Computed values

Task: estimate the r²SCAN result for a substitutionally disordered alloy of TaVGaC (P6_3/mmc).
Answer: mean nearest neighbour distances (Ta–C) 2.15 Å and mean nearest neighbour distances (V–C) 2.05 Å

Q: What does r²SCAN+rVV10 give for a substitutionally disordered alloy of Sn0.952Pt0.048Se2 (P-3m1)?
A: The mean nearest neighbour distances (Sn–Se) is 2.71 Å and the mean nearest neighbour distances (Pt–Se) is 2.52 Å.

Task: estimate the r²SCAN+rVV10 result for a substitutionally disordered alloy of Ge0.486Sr0.514Te (Fm-3m).
Answer: mean nearest neighbour distances (Ge–Te) 3.15 Å and mean nearest neighbour distances (Sr–Te) 3.29 Å

Q: What does r²SCAN give for a substitutionally disordered alloy of Hf0.733Sm0.267N (Fm-3m)?
A: The mean nearest neighbour distances (Hf–N) is 2.29 Å and the mean nearest neighbour distances (Sm–N) is 2.43 Å.

Q: What does r²SCAN give for a substitutionally disordered alloy of Ni0.25Pd0.75Si (Pnma)?
A: The mean nearest neighbour distances (Ni–Ni) is 2.80 Å, the mean nearest neighbour distances (Ni–Pd) is 2.84 Å, the mean nearest neighbour distances (Ni–Si) is 2.40 Å, the mean nearest neighbour distances (Pd–Pd) is 2.86 Å and the mean nearest neighbour distances (Pd–Si) is 2.50 Å.

Q: What does r²SCAN give for a random alloy of FeSi0.733Ti0.267 (Pm-3m)?
A: The mean nearest neighbour distances (Fe–Si) is 2.40 Å and the mean nearest neighbour distances (Fe–Ti) is 2.44 Å.

Q: What does r²SCAN give for a substitutionally disordered alloy of CaSn0.25Zr0.75O3 (Pnma)?
A: The mean nearest neighbour distances (Sn–O) is 2.07 Å and the mean nearest neighbour distances (Zr–O) is 2.10 Å.

Q: What does r²SCAN give for a substitutionally disordered alloy of Ga0.938Mo0.062N (P6_3mc)?
A: The mean nearest neighbour distances (Ga–N) is 1.95 Å and the mean nearest neighbour distances (Mo–N) is 2.10 Å.

Task: estimate the r²SCAN+rVV10 result for a substitutionally disordered alloy of CdSn0.1Si0.9As2 (I-42d).
Answer: mean nearest neighbour distances (Sn–As) 2.58 Å and mean nearest neighbour distances (Si–As) 2.36 Å

Q: What does r²SCAN+rVV10 give for a substitutionally disordered alloy of AgIn(Te0.9S0.1)2 (I-42d)?
A: The mean nearest neighbour distances (Ag–Te) is 2.78 Å, the mean nearest neighbour distances (Ag–S) is 2.54 Å, the mean nearest neighbour distances (In–Te) is 2.80 Å and the mean nearest neighbour distances (In–S) is 2.53 Å.

Q: What does r²SCAN give for a substitutionally disordered alloy of In3.833Sc2.167WO12 (R-3)?
A: The mean nearest neighbour distances (In–O) is 2.19 Å and the mean nearest neighbour distances (Sc–O) is 2.15 Å.

Q: What does r²SCAN+rVV10 give for a substitutionally disordered alloy of Ge0.625V0.375S (Pnma)?
A: The mean nearest neighbour distances (Ge–S) is 2.69 Å and the mean nearest neighbour distances (V–S) is 2.58 Å.

Task: estimate the r²SCAN result for a substitutionally disordered alloy of Be0.5Zn0.5SiN2 (Pna2_1).
Answer: mean nearest neighbour distances (Be–N) 1.82 Å and mean nearest neighbour distances (Zn–N) 2.01 Å

Q: What does r²SCAN give for a random alloy of CuGa0.75Fe0.25S2 (I-42d)?
A: The mean nearest neighbour distances (Ga–S) is 2.29 Å and the mean nearest neighbour distances (Fe–S) is 2.28 Å.

Task: estimate the r²SCAN result for a random alloy of Gd0.5Ho1.5Ti2O7 (Fd-3m).
Answer: mean nearest neighbour distances (Gd–O) 2.43 Å and mean nearest neighbour distances (Ho–O) 2.39 Å

Q: What does r²SCAN+rVV10 give for a random alloy of Bi0.467As1.533Te3 (R-3m)?
A: The mean nearest neighbour distances (Bi–Te) is 3.13 Å and the mean nearest neighbour distances (As–Te) is 2.96 Å.